DFT results

r2SCAN+rVV10 gives a slab model of the orthorhombic Pbcn HfO2 (101) surface (free-standing, 8 cation layers) (indices based on a 4.9 × 5.7 × 5.2 Å unit cell, bare surfaces) (remark: this method missed its lab check) a change from the bulk in the spacing between cation layers 1 and 2 (counted from the surface, mean of both faces) of -35.2 %, a change from the bulk in the spacing between cation layers 2 and 3 (counted from the surface, mean of both faces) of 19.2 %, a change from the bulk in the spacing between cation layers 3 and 4 (counted from the surface, mean of both faces) of -8.4 % and a change from the bulk in the spacing between cation layers 4 and 5 (counted from the surface, mean of both faces) of 7.1 %.